Computed values

When Mn substituting for Al at the Σ3 (112)[11̄0] symmetric tilt grain boundary in RhAl with the CsCl structure (Al substitutional site, 1.3 Å off the boundary plane, 1 solute/0.87 nm²) is calculated with r2SCAN (remark: not checked against measurements), the segregation energy from a substitutional site in bulk RhAl (negative if bound) is -0.04 eV.
When Cl replacing Rh at the coincidence interface of RhAl(110) with O-terminated α-quartz SiO₂(0001) (solute replacing Rh, d = 0.2 Å from the interface plane, solute density 1/1.25 nm⁻², coincidence cell 10:6, twist 0°, ε(SiO₂) = 0.9%, -1.1%) is calculated with r2SCAN (remark: not checked against measurements; an idealized interface, with no sites tried inside the SiO2; the partner has distorted; the solute relaxes over 1 Å off that site), the segregation energy from a substitutional site in bulk RhAl (negative if bound) is -5.34 eV.